Calculated properties

* amorphous InGaZnO4 (cooled at 270 K/ps), O atom (bonded to 2 Ga and 2 Zn; 2.52 Å from the defect) at interstitial H (charge -1; as H on metal; nearest metals Ga at 1.7 Å, In at 2.3 Å, Ga at 2.5 Å, Ga at 2.6 Å and Zn at 3.1 Å): r2SCAN meta-GGA (remark: not checked against measurements; a learned potential made the glass; usually not the lowest form at this charge; without the cell's charged background, about 0.2 eV higher per unit of positive charge; with the core hole its sign may differ) initial-state O 1s binding energy relative to the average for oxygen in the defect-free film -0.15 eV, change in the atom's initial-state O 1s binding energy on introducing the defect -0.39 eV